compound; space group; system; method; remark; result
am-InGaZnO4; -; "In atom (bonded to 5 O; to 6 O without the defect; 2.17 Å from the defect) at an O vacancy with one H 3.5 Å away (charge -1; as H on metal; the missing O was bonded to 3 In and 1 Ga; the metals nearest to the vacant site are In at 1.6 Å, In at 1.8 Å, In at 2.2 Å, Zn at 3.5 Å and Ga at 3.6 Å)"; LAK on r2SCAN geometries; "such values missed their lab check, which had only other elements; a learned potential made the glass; metals trap two of the electrons, and in HSE06 such forms are almost never as stable as charge +1"; C_Q (e²qQ/h) of ¹¹⁵In -154 MHz
aqueous oxidation of the Ge-Si bond of Ge(OH)-Si at a corner of a ten-atom cage cut from silicon and capped with H, as on a (111) face, with Si elsewhere (a cluster model of SiGe) by peracetic acid; -; with 3 more explicit water molecules and 1 mol dm⁻³ etchant, oxidation in more than one step, not the most favourable route found; LC-ωPBE-D3(BJ)/SMD//B3LYP-D4; "this method missed its lab check; ωB97M-V's barriers for Ge and SiGe are far above those from measured etch rates"; ΔG‡(25 °C, largest rise from reactants or any earlier minimum) 98.9 kJ/mol
SiHCl2 adsorbed on the Si-terminated (111) face of CoSi2 after preadsorption of 3.6 CO species per nm²; -; A = 1.12 nm²; rev-vdW-DF2; this method missed its lab check on clean surfaces; "formation energy w.r.t. HCl(g) + SiH4(g) + H2(g) -2.31 eV; change in E_ads with respect to the pristine surface (positive = less strongly bound) 0.32 eV"
wurtzite-structure Al0.75Sc0.25N containing 4.17 at.% zinc and 4.17 at.% zirconium relative to total cations; -; zero stress, one Al32Sc12Zr2Zn2N48 SQS supercell, best unconstrained minimum-energy path found for switching 48 f.u.; PBEsol; not checked against measurements; energy barrier for polarization reversal 63.7 meV per formula unit
Ge3≡Ge• dangling bond near the SiO2/Ge(001) interface; -; 1.1 Å into the Ge from interface 2, total charge 0, reaction: Ge• + H2O → Ge-OH + H; r2SCAN+rVV10; "one path at one site in one model; the released atom ends up bonded, not free; a higher saddle may be missing; not checked against measurements"; apparent activation energy relative to the separated neutral dangling bond and gas-phase H2O 1.09 eV
Pca2₁ ZrO2 with 6.25% Nd on cation sites, compensated by vacancies on 1.56% of O sites; -; (111) epitaxial film, biaxial strain of -2%, alloy modelled by one Zr30Nd2O63 SQS, spatially uniform switching via a tetragonal structure; r2SCAN+rVV10; "this method missed its lab check; real films switch at far lower fields"; "Ec (intrinsic, max. path slope, forward) 8.8 MV/cm; backward-switching intrinsic Ec, from the steepest gradient of the energy–polarization path 4.4 MV/cm"
amorphous oxide of In and Zn in the atomic ratio 1:5; -; "H atom (neighbours Zn at 1.75 Å (which has 3 O), In at 2.03 Å (4 O); nearest O at 2.79 and 2.82 Å) at an O vacancy holding one H (charge +1; as H on metal; the missing O was bonded to 2 In and 2 Zn; nearest metals Zn at 2.0 Å, Zn at 2.0 Å, In at 2.2 Å, In at 2.9 Å and Zn at 3.2 Å)"; r2SCAN; "such values missed their lab check, which had only other elements; a learned potential made the glass"; "C_Q(²H) 0.038 MHz; ηQ 0.50"
TiSi2; Fddd; C54 structure, axes b < a < c, in compression along [100], other stresses relaxed; r2SCAN; past the first instability in r2SCAN; "ε_trans along [010] at ε_axial = −12% 0.9 %; ε_trans along [010] at ε_axial = −14% 1.3 %; ε_trans along [010] at ε_axial = −14.8% 1.6 %; ε_trans along [010] at ε_axial = −15% 1.6 %"
Mo; Im-3m, cubic; ordered alloy formed by replacing 1 out of every 16 Mo atoms with Sn, uncharged Mo15Sn ordered cell, symmetry Pm-3m, pulled along [100] under uniaxial stress; r2SCAN; -; "interatomic distance for the most elongated Mo–Mo neighbor pair under 0% tensile strain 3.235 Å; interatomic distance for the most elongated Mo–Mo neighbor pair under 1% tensile strain 3.271 Å; interatomic distance for the most elongated Mo–Mo neighbor pair under 2.5% tensile strain 3.326 Å; interatomic distance for the most elongated Mo–Mo neighbor pair under 5% tensile strain 3.420 Å; interatomic distance for the most elongated Mo–Mo neighbor pair under 7.5% tensile strain 3.516 Å; interatomic distance for the most elongated Mo–Mo neighbor pair under 10% tensile strain 3.615 Å"
chlorine interstitial defect in amorphous In-Ga-Zn oxide of metal composition In:Ga:Zn = 10:1:1; -; -; r2SCAN; "a learned potential made the glass; not checked against measurements; a lower hop is often missed; one hop doesn't show how mobile it is"; standard deviation over sites of the lowest single-hop barrier for Cl migration, charge -1 0.64 eV
amorphous In-Ga-Zn-O (In:Ga:Zn = 3:2:1); -; "O atom (neighbours Ga at 1.95 Å (which has 4 O), Zn at 2.09 Å (5 O), In at 2.20 Å (5 O), In at 2.23 Å (6 O); 2.53 Å from the defect) at an O vacancy holding one H (charge +1; as H on metal; the missing O was bonded to 1 In, 1 Ga and 1 Zn; nearest metals Ga at 1.8 Å, In at 2.1 Å, Zn at 2.3 Å, Ga at 3.1 Å and In at 3.7 Å)"; HSE06 on r2SCAN geometries; "such values missed their lab check; a learned potential made the glass"; "¹⁷O NMR quadrupolar coupling parameter C_Q 2.76 MHz; ηQ 0.61"
Si3N4 (amorphous, surface F: 4.3 nm⁻², surface NH: 4.3 nm⁻²); -; etch step (*N)3SiF + Cl(g) → (*N)2SiClF + *N• (Cl• breaking the Si-N back bond, from the Si side), site Si initially bonded to F (1.58 Å), N (1.73 Å), N (1.77 Å) and N (1.80 Å), breaking the 1.80 Å bond, 1.16 nm² cell; r2SCAN+rVV10; "one patch of a glass that a learned potential made; one site of one small amorphous model; the surface is metastable, as it has a lower form; without the halogen atom's spin-orbit coupling"; "zero-point energy difference, transition state minus isolated reactants -0.03 eV; ZPE correction to the reactant adsorption energy 0.01 eV"
F loss from MoF5* to give MoF4* and F* on the Si-terminated (110) facet of Mo3Si already carrying 14.8 H adatoms per nm²; -; A = 1.35 nm²; harmonic transition-state theory on RPBE//rev-vdW-DF2; "the layer rearranges into a higher form than its reference, and a lower one may exist; may be too fast, as any rise to the separated fragments isn't counted; further bonds break past the saddle"; common logarithm of the reaction probability per surface collision from the gas phase at 300 °C, layer blocking not included -0.1
monoclinic Ga2O3; -; C substituting for O adjacent to Be substituting for Ga, charge 0, spin 1/2, on the Ga site with 4 O at a mean 1.84 Å and the O site with 3 Ga at a mean 1.87 Å, about C1 symmetry, nucleus: O with 1 Be at 1.67 Å and 3 Ga at 2.00 to 2.09 Å, 2.8 Å from the atom with the most spin; r2SCAN on HSE06 geometries; "this charge is never the stable one; in a test radical the isotropic part was over 25% off the all-electron value"; "¹⁷O isotropic hyperfine coupling constant -15.3 MHz; anisotropic ¹⁷O hyperfine coupling constant b (A∥ = a + 2b) -4.74 MHz"
HfS2 (P-3m1) with N on 1.04% of the S sites (3.1×10²⁰ cm⁻³); -; bulk layered crystal, periodic array of neutral dopants, at the undoped r2SCAN+rVV10 lattice, no spin-orbit coupling; LAK on r2SCAN+rVV10 geometries; the same calculation in HSE06 missed its lab check; "hole effective mass from the plasma frequency 0.869 m_0; unscreened free-carrier plasma energy 0.702 eV"
ordered Hf0.5Zr0.5O2; Pc, monoclinic; C substituting for O adjacent to C substituting for O, polar orthorhombic phase, Hf and Zr in alternate (001) planes, charge +1, spin 1/2, on the O site with 2 Hf and 2 Zr at a mean 2.19 Å and the O site with 2 Hf and 2 Zr at a mean 2.19 Å, about C1 symmetry, nucleus: O with 2 Hf at 2.05 to 2.12 Å and 1 Zr at 2.06 Å, 2.71 Å from the atom with the most spin; DD-PBE0 on HSE06 geometries; this charge is never the stable one; "¹⁷O isotropic hyperfine coupling constant -8.18 MHz; anisotropic ¹⁷O hyperfine coupling constant b (A∥ = a + 2b) -4.04 MHz; ¹⁷O nuclear quadrupole coupling e²Qq/h 1.30 MHz; ∫(ρ↑ − ρ↓) dV over the atom's Voronoi cell 0.029 electrons"